theta-Al₂O₃ in C2/m, #12, hydrogen-nitrogen pair (Hᵢ–N_O), charge -1, spin 1/2, on the O site with 3 Al at a mean 1.83 Å, about Cs symmetry, nucleus: O with 3 Al at 1.79 to 1.86 Å, 2.39 Å from the atom with the most spin, mean of 2 alike | DD-PBE0 on HSE06 geometries (remark: this charge is never the stable one) | isotropic part of the ¹⁷O hyperfine tensor: -67.9 MHz | anisotropic ¹⁷O hyperfine coupling constant b (A∥ = a + 2b): -4.86 MHz | CQ(¹⁷O): 2.92 MHz | N↑ − N↓ in the atom's Voronoi cell: 0.038 electrons